crystal & symmetry & functional & energy of mixing from BeZn3S4 and BeMg3S4 in the I-42m structure [meV/atom] \\
\hline
BeMg$_2$S$_4$Zn & No. 5 & MACE-MPA-0 (machine-learned potential) & 1.370 \\